r2SCAN-D4//ωB97X-D3(BJ) predicts that the gas-phase dissociative electron attachment e⁻ + AsH(OMe) → AsH⁻ + OCH3 (remark: not checked against measurements) has a 0 K thermochemical threshold energy of 1.60 eV.